[PBEsol ΔSCF on HSE06 geometries] Si2N2O-on-silicon system with (001) substrate orientation, N atom (bonded to 3 Si at 1.77 to 1.83 Å; 0.1 Å into the Si from the interface) in a stack (remark: atoms' shifts narrowly missed their lab check; one small model of the interface; includes this model's interface dipole): core-level N 1s binding-energy shift (relative to the mean line inside the amorphous Si2N2O) = -0.09 eV, initial-state part of the N 1s shift (relative to the mean line inside the amorphous Si2N2O) = 0.74 eV, final-state (screening) part of the N 1s shift (relative to the mean line inside the amorphous Si2N2O) = -0.83 eV
[PBEsol ΔSCF on r2SCAN+rVV10 geometries] bare Mo(110), N atom (bonded to 2 N, and to Mo of the surface) of intact adsorbed benzotriazole, coverage 0.89 per nm² (remark: not checked against measurements): core-level N 1s binding-energy shift (relative to N bonded to 2 N in gaseous benzotriazole, after adding the adsorbate-free surface's work function) = -2.19 eV
[r2SCAN ΔSCF on r2SCAN+rVV10 geometries] α-quartz SiO2(0001) surface at a geminal hydroxyl coverage of 9.7 nm⁻², N atom (in a molecule with no bond to the surface; bonded to 2 H and 2 C; donating 2 H bonds to O) of intact adsorbed HNMe2, coverage 0.70 per nm² (remark: not checked against measurements): core-level N 1s binding-energy shift (relative to N bonded to H and 2 C in gaseous HNMe2) = 1.86 eV, initial-state part of the N 1s shift (relative to N bonded to H and 2 C in gaseous HNMe2) = 2.89 eV, final-state (screening) part of the N 1s shift (relative to N bonded to H and 2 C in gaseous HNMe2) = -1.03 eV
[PBEsol ΔSCF on HSE06 geometries] Si3N4 on the polar planes of Al0.25Ga0.75N, N atom (bonded to 3 Ga at 1.88 Å; 5.6 Å from the defect's centre; 0.8 Å into the Al0.25Ga0.75N from the interface at the N face (000-1) of Al0.25Ga0.75N) at an N vacancy (charge -1; 2.3 Å into the amorphous Si3N4 from the interface at the N face (000-1) of Al0.25Ga0.75N) in a stack (remark: atoms' shifts narrowly missed their lab check; one small model of the interface; includes a wider rearrangement of the stack; a bond of the stack has broken): core-level N 1s binding-energy shift (relative to the same atom without the defect) = -0.16 eV, initial-state part of the N 1s shift (relative to the same atom without the defect) = -0.18 eV, final-state (screening) part of the N 1s shift (relative to the same atom without the defect) = 0.02 eV
[PBEsol ΔSCF on r2SCAN geometries] amorphous Al2O3 capacitor with TiN(001) electrodes and 5.2 excess O atoms per nm², N atom (bonded to 5 Ti at 2.04 to 2.17 Å; 4.0 Å from the defect's centre; in the electrode's outer plane) at La on Al's site (3.6 Å into the amorphous Al2O3 from the electrode's outer plane) in a stack (remark: atoms' shifts narrowly missed their lab check; one small model of the interface; the stack has a lower, rebuilt form; includes a wider rearrangement of the stack; atoms move off their sites): core-level N 1s binding-energy shift (relative to the same atom without the defect) = -0.13 eV, initial-state part of the N 1s shift (relative to the same atom without the defect) = -0.10 eV, final-state (screening) part of the N 1s shift (relative to the same atom without the defect) = -0.03 eV
[r2SCAN ΔSCF on r2SCAN+rVV10 geometries] TiN(111), with a full layer of O in the places of the next N, and H on one O in three, N atom (in C6H20N3Sn, which has no bond to the surface; bonded to H, 2 C and Sn; donating an H bond to O; one of 2 alike) of reacted Sn(NMe2)4 (split into C6H20N3Sn (with H2 from the slab, with no bond to the surface) and C2H7N (with H from the slab, with no bond to the surface)), coverage 1.08 per nm² (remark: not checked against measurements; an idealized termination; other products may be lower; the hole is probably overscreened in this small cell): core-level N 1s binding-energy shift (relative to N bonded to 2 C and Sn in gaseous Sn(NMe2)4, after adding the adsorbate-free surface's work function) = 0.49 eV, final-state (screening) part of the N 1s shift (relative to N bonded to 2 C and Sn in gaseous Sn(NMe2)4, after adding the adsorbate-free surface's work function) = -0.80 eV
[PBEsol ΔSCF on r2SCAN geometries] sapphire (Al2O3), pair made of nitrogen incorporated on the oxygen sublattice and hydrogen in an interstitial position, charge 0, atom: N with 1 H at 1.02 Å and 4 Al at 1.88 to 2.03 Å, part of the defect (remark: such values missed their lab check): core-level N 1s binding-energy shift (relative to N on O's site at charge -1) = 2.55 eV
[HSE06 ΔSCF] Al2O3 layer on the (0001) surface of Al0.25Ga0.75N, N atom (bonded to 3 Al at 1.77 to 1.82 Å; 0.2 Å from the defect's centre; 1.0 Å into the amorphous Al2O3 from the interface at the N face (000-1) of Al0.25Ga0.75N) at an O vacancy (charge 0; 1.1 Å into the amorphous Al2O3 from the interface at the N face (000-1) of Al0.25Ga0.75N) in a stack (remark: atoms' shifts narrowly missed their lab check; one small model of the interface; the glass has partly ordered; atoms move off their sites; includes this model's interface dipole): core-level N 1s binding-energy shift (relative to the mean line inside the Al0.25Ga0.75N without the defect) = -1.62 eV
[HSE06 ΔSCF on r2SCAN+rVV10 geometries] amorphous InGaZnO4 with 6.9 OH per nm², N atom (bonded to 2 C and Ti; accepting an H bond from O; one of 3 alike) of intact adsorbed Ti(NMe2)4, coverage 0.86 per nm² (remark: not checked against measurements; one small patch, and a learned potential made the glass; the surface is metastable, as it has a lower form): core-level N 1s binding-energy shift (relative to N bonded to 2 C and Ti in gaseous Ti(NMe2)4) = -0.36 eV
[PBEsol ΔSCF on r2SCAN+rVV10 geometries] clean NiAl(110), N atom (bonded to 2 C and Si, and to Al of the surface) of intact adsorbed SiH2(NMe2)2, coverage 1.08 per nm² (remark: not checked against measurements): core-level N 1s binding-energy shift (relative to N bonded to 2 C and Si in gaseous SiH2(NMe2)2, after adding the adsorbate-free surface's work function) = 0.11 eV
[HSE06 ΔSCF on r2SCAN geometries] bixbyite In2O3, pair made of nitrogen incorporated on the oxygen sublattice and tin incorporated on the indium sublattice, charge 0, on the In site with 6 O at 2.18 Å, atom: N with 1 Sn at 2.07 Å and 3 In at 2.12 to 2.19 Å, part of the defect (remark: such values missed their lab check): core-level N 1s binding-energy shift (relative to N on O's site at charge -1) = 0.74 eV
[r2SCAN ΔSCF on r2SCAN+rVV10 geometries] clean RuAl(110), N atom (in C6H18N3Si; bonded to 2 C and Si; N-C 1.42 to 1.46 Å, N-Si 1.81 Å) of reacted SiH(NMe2)3 (split into C6H18N3Si (on Ru) and H (on Ru)), coverage 1.00 per nm² (remark: not checked against measurements; other products may be lower): core-level N 1s binding-energy shift (relative to N bonded to 2 C and Si in gaseous SiH(NMe2)3, after adding the adsorbate-free surface's work function) = -0.86 eV, initial-state part of the N 1s shift (relative to N bonded to 2 C and Si in gaseous SiH(NMe2)3, after adding the adsorbate-free surface's work function) = 1.67 eV, final-state (screening) part of the N 1s shift (relative to N bonded to 2 C and Si in gaseous SiH(NMe2)3, after adding the adsorbate-free surface's work function) = -2.53 eV
[PBEsol ΔSCF on HSE06 geometries] layer of SiO2 on top of Si3N4, N atom (bonded to 4 Si at 1.76 to 1.98 Å; 1.9 Å from the defect's centre; 3.5 Å into the amorphous Si3N4 from the interface) at a Si dangling bond (backed by two N and one O) (charge +1; 1.9 Å into the amorphous Si3N4 from the interface) in a stack (remark: atoms' shifts narrowly missed their lab check; one small model of the interface): core-level N 1s binding-energy shift (relative to the same atom without the defect) = 1.69 eV, initial-state part of the N 1s shift (relative to the same atom without the defect) = 2.03 eV, final-state (screening) part of the N 1s shift (relative to the same atom without the defect) = -0.34 eV
[HSE06 ΔSCF on r2SCAN geometries] monoclinic HfO2 (No. 14), pair made of fluorine incorporated on the oxygen sublattice and nitrogen in an interstitial position, charge 0, on the O site with 3 Hf at 2.04 to 2.14 Å, atom: N with 1 O at 1.51 Å and 3 Hf at 2.10 to 2.15 Å, part of the defect (remark: such values missed their lab check): core-level N 1s binding-energy shift (relative to N on O's site at charge -1) = 2.32 eV
[r2SCAN ΔSCF] wurtzite GaN (P63mc), As on Ga's site, charge 0, atom: N with 1 As at 1.93 Å and 3 Ga at 1.96 to 2.00 Å, 1.9 Å from the defect (remark: such values missed their lab check): core-level N 1s binding-energy shift (relative to the perfect crystal) = 0.45 eV, initial-state part of the N 1s shift (relative to the perfect crystal) = 0.69 eV, final-state (screening) part of the N 1s shift (relative to the perfect crystal) = -0.24 eV
[r2SCAN ΔSCF on r2SCAN+rVV10 geometries] β-Si3N4(0001) (6.0 NH2/nm², 6.0 NH/nm²), N atom (in C2H9N2Si; bonded to 2 H and Si) of the adsorbed product of the step N-SiH(NMe2)2* + NH3 → N-SiH(NH2)(NMe2)* + HNMe2 (earlier: SiH(NMe2)3 binds at N-H and loses NMe2 as HNMe2), coverage 0.67 per nm² (remark: not checked against measurements; the product may have lower forms): core-level N 1s binding-energy shift (relative to N bonded to 3 H in gaseous NH3) = -2.78 eV, initial-state part of the N 1s shift (relative to N bonded to 3 H in gaseous NH3) = -0.70 eV, final-state (screening) part of the N 1s shift (relative to N bonded to 3 H in gaseous NH3) = -2.08 eV